First-principles data

## FeAsTe (space group P21/c)
r2SCAN+rVV10 results
mass per unit volume: 8.04 g cm⁻³
energy relative to the most stable decomposition products: 114 meV/atom
cohesive energy: 3.54 eV per atom
total density of states (TDOS) at EF: 0.03 per eV per atom
experimental value: density = 7.98 g/cm³ (arsenopyrite type, 298 K, X-ray density)

## LiThNF₂ (space group I4₁/amd)
r2SCAN+rVV10 results
mass per unit volume: 7.34 g cm⁻³
energy relative to the most stable decomposition products: 79 meV/atom
cohesive energy: 6.02 eV per atom

## Mo₅As₄ (space group I4/m)
r²SCAN results
mass per unit volume: 8.49 g cm⁻³
energy relative to the most stable decomposition products: -80 meV/atom
cohesive energy: 4.72 eV per atom
total density of states (TDOS) at EF: 0.41 per eV per atom

## TmFeNi₃B₄ (space group Pmn2₁)
GGA-PBE results
mass per unit volume: 8.37 g cm⁻³
energy relative to the most stable decomposition products: 48 meV/atom
total density of states (TDOS) at EF: 0.46 per eV per atom